Calculated properties

[Ta(SO4)2(OH)(H2O)3]⁰(aq), dodecahedral, singlet, ligand bound by 4 sulfuryl O; ligand, in any protonation state: sulfate by B3LYP-D4/C-PCM with no outer waters → shortest bond length from Ta to the ligand's sulfuryl O 2.071 Å, longest bond length from Ta to the ligand's sulfuryl O 2.148 Å, bond length from Ta to hydroxide 1.901 Å, shortest bond length from Ta to water 2.184 Å, longest bond length from Ta to water 2.212 Å